LaAsO3 [P21/c], at 600 K by r²SCAN → intragranular κ_lat along the a axis (grain size 100 nm) 1.2 W/m·K, lattice contribution to the thermal conductivity along b within one grain of size 100 nm 1.9 W/m·K, c-axis lattice thermal conductivity of a single 100 nm grain 1.9 W/m·K
PbErCuSe3 [Pnma] by r²SCAN → vibrational contribution to the free energy at 50 K 19 meV per atom, vibrational contribution to the free energy at 100 K 11 meV per atom, vibrational contribution to the free energy at 200 K -18 meV per atom, vibrational contribution to the free energy at 298 K -59 meV per atom, vibrational contribution to the free energy at 600 K -228 meV per atom, vibrational contribution to the free energy at 1000 K -513 meV per atom
rhombohedral tellurium trioxide (TeO3) [R-3c], at 300 K by r²SCAN → cubic-to-harmonic force ratio in percent at classical thermal displacements 13, Γ_4ph as a percentage of Γ_total for heat-carrying phonons 2, 100 × κC/(κP + κC) 1
type-II clathrate germanium [Fd-3m] by r²SCAN → single-axis rms displacement u_rms (Ge, 298 K) 0.083 angstrom
Zn3MoN4 [Pmn21] by r²SCAN → single-axis rms displacement u_rms (Zn, 298 K) 0.079 angstrom, single-axis rms displacement u_rms (Mo, 298 K) 0.058 angstrom, single-axis rms displacement u_rms (N, 298 K) 0.074 angstrom
InCrTeO6 [P-31c] by r2SCAN+U → average phonon frequency of the In atoms 161 cm^-1, average phonon frequency of the Cr atoms 336 cm^-1, average phonon frequency of the Te atoms 261 cm^-1, average phonon frequency of the O atoms 484 cm^-1
Cs3RbK2Bi2 [P3m1], at 300 K by r2SCAN+rVV10 → cubic-to-harmonic force ratio in percent at classical thermal displacements 26, Γ_4ph as a percentage of Γ_total for heat-carrying phonons 15, 100 × κC/(κP + κC) 19
TbMoO4Cl [C2/m], electrons by HSE → thermoelectric power at 600 K and a carrier density of 1e+18 cm⁻³ -623 μV/K, thermoelectric power at 600 K and a carrier density of 1e+19 cm⁻³ -425 μV/K, thermoelectric power at 600 K and a carrier density of 1e+20 cm⁻³ -232 μV/K, thermoelectric power at 600 K and a carrier density of 1e+21 cm⁻³ -76 μV/K
triclinic Cs2 Li2 O4 Ti1 [P-1], holes in the valence band by r2SCAN+SOC (remark: The holes are so heavy that they may hop rather than move in bands, which the calculation assumes) → thermoelectric power at 900 K and a carrier density of 1e+18 cm⁻³ 817 μV/K, thermoelectric power at 900 K and a carrier density of 1e+19 cm⁻³ 618 μV/K, thermoelectric power at 900 K and a carrier density of 1e+20 cm⁻³ 420 μV/K, thermoelectric power at 900 K and a carrier density of 1e+21 cm⁻³ 223 μV/K
beta-NaFeO2-type cadmium germanium nitride by r²SCAN → average on-site IFC (Cd) 139 N/m, average on-site IFC (Ge) 425 N/m, average on-site IFC (N) 286 N/m
monoclinic O5 Sc2 Se1 [P2_1/c], at 600 K by r²SCAN → phonon thermal conductivity along the a axis 2.0 W/m·K, κph ∥ b 2.3 W/m·K, phonon thermal conductivity parallel to c 2.0 W/m·K
trigonal Al1 Ge1 H1 Sr1 [P3m1] by r²SCAN → average on-site IFC (Sr) 71 N/m, average on-site IFC (Al) 155 N/m, average on-site IFC (Ge) 129 N/m, average on-site IFC (H) 63 N/m